Compound; Case; Theory; Remark; Result
F-bearing a-Al₂O₃ + 3.6 HF(ads)/nm² in a rearranged geometry; removal of one surface atom as AlF3(g), 1.11 nm² supercell; rev-vdW-DF2//r²SCAN+rVV10; "not checked against measurements; a rebuilt layer, which a real surface needn't reach; an upper bound; one patch of a glass that a learned potential made"; minimum removal energy over the sites sampled, any ligands coming from the surface 3.19 eV
polar orthorhombic (Pca21) HfO2; (001) film at +3% biaxial strain, lowest unconstrained path found for polarization reversal in 32 formula units; r²SCAN+rVV10; -; "volume per cation at the transition state 34.85 Å^3; calculated VBM–CBM gap (at the transition state) 5.0 eV"
reaction Ru(tmm)* + O* → Ru(CH2C(CH)CH2)* + OH* on Ru(10-15); tmm: trimethylenemethane; optB88-vdW//rev-vdW-DF2; this method puts whole depositions too far uphill; reaction energy with each species adsorbed separately 0.25 eV
gas-phase dissociative ionization e⁻ + MoO2(OMe)2 → MoO2(OMe)⁺ + OCH3 + 2 e⁻; -; ωB97M-V//ωB97X-D3(BJ); not checked against measurements; thermochemical onset at 0 K 12.72 eV